{"compound": "(11-20) CoNiCu2 surface", "space_group": "#160", "system": "d_slab = 3.7 Å", "method": "r2SCAN meta-GGA", "E_vac − E_F [eV]": 4.33}
{"compound": "(100) WPd2 surface", "space_group": "#71", "system": "d_slab = 4.1 Å", "method": "r2SCAN+SOC", "E_vac − E_F [eV]": 4.77}
{"compound": "(10-10) HfMoAs surface", "space_group": "#189", "system": "d_slab = 12.2 Å", "method": "DFT (PBEsol)", "E_vac − E_F [eV]": 4.06}
{"compound": "(101) Nb4WSi3 surface", "space_group": "#140", "system": "d_slab = 11.2 Å", "method": "r2SCAN meta-GGA", "E_vac − E_F [eV]": 4.04}
{"compound": "(101) Y3Ge2 surface", "space_group": "#127", "system": "d_slab = 5.5 Å", "method": "r2SCAN+SOC", "E_vac − E_F [eV]": 3.18}
{"compound": "(11-20) CaAuAs surface", "space_group": "#187", "system": "d_slab = 6.5 Å", "method": "BEEF-vdW", "remark": "doubtful", "E_vac − E_F [eV]": 4.00}
{"compound": "(10-11) bcc V surface", "system": "d_slab = 10.2 Å", "method": "HSE06 hybrid DFT", "E_vac − E_F [eV]": 4.98, "experiment": "V (Im-3m): work function 4.41 eV (contact potential)"}
{"compound": "(110) MgCoAs surface", "space_group": "#62", "system": "d_slab = 5.0 Å", "method": "PBEsol+SOC", "E_vac − E_F [eV]": 4.06}
{"compound": "(100) Ti2ZnSn surface", "space_group": "#139", "system": "d_slab = 8.0 Å", "method": "rev-vdW-DF2", "E_vac − E_F [eV]": 4.23}
{"compound": "(11-20) Ru4Rh3Ni surface", "space_group": "#187", "system": "d_slab = 5.4 Å", "method": "DFT (PBEsol)", "E_vac − E_F [eV]": 4.65}
{"compound": "OsAl2", "space_group": "I4/mmm", "system": "(100) surface, 9.5 Å film", "method": "r2SCAN meta-GGA", "remark": "doubtful", "E_vac − E_F [eV]": 4.27}
{"compound": "(10-10) IrCo4Pt surface", "space_group": "#164", "system": "d_slab = 11.3 Å", "method": "r2SCAN meta-GGA", "E_vac − E_F [eV]": 4.82}
{"compound": "MgPt2In", "system": "(100) film, about 8 Å thick ({110} on the underlying tetragonal axes), with Cd for the outermost In", "method": "vdW-DF2", "E_vac − E_F [eV]": 4.12}
{"compound": "(100) YRhAu2 surface", "space_group": "#139", "system": "d_slab = 4.0 Å", "method": "DFT (PBEsol)", "E_vac − E_F [eV]": 3.78}
{"compound": "(10-10) Ta2MoN3 surface", "space_group": "#189", "system": "d_slab = 13.4 Å", "method": "HSEsol", "E_vac − E_F [eV]": 4.79}
{"compound": "(010) TiTaMo4 surface", "space_group": "#65", "system": "d_slab = 4.8 Å", "method": "EV93", "E_vac − E_F [eV]": 3.17}